Calculated properties

rhombohedral Ta₆Pt₇ [R-3m] by PBEsol -> C33 480.2 GPa, C44 34.16 GPa, Voigt-Reuss-Hill Poisson ratio ν_VRH 0.359, longitudinal wave speed cL in a polycrystal 4.455 km/s, aggregate shear-wave velocity VS 2.089 km/s, Debye temperature from elastic wave velocities 276.0 K
SrSc2HfO6 [R-3] by HSE06 -> C33 245.2 GPa, C44 61.99 GPa, Voigt-Reuss-Hill Poisson ratio ν_VRH 0.280, longitudinal wave speed cL in a polycrystal 6.712 km/s, aggregate shear-wave velocity VS 3.713 km/s, Debye temperature from elastic wave velocities 511.1 K
tetragonal TiGeO₄ [I4₁/amd] by PBEsol -> C33 383.4 GPa, C44 90.67 GPa, Voigt-Reuss-Hill Poisson ratio ν_VRH 0.341, longitudinal wave speed cL in a polycrystal 8.140 km/s, aggregate shear-wave velocity VS 4.002 km/s, Debye temperature from elastic wave velocities 612.0 K
hexagonal Pd₂Al [P6₃/mmc] by r2SCAN -> C33 279.2 GPa, C44 41.15 GPa, Voigt-Reuss-Hill Poisson ratio ν_VRH 0.382, longitudinal wave speed cL in a polycrystal 5.077 km/s, aggregate shear-wave velocity VS 2.222 km/s, Debye temperature from elastic wave velocities 306.4 K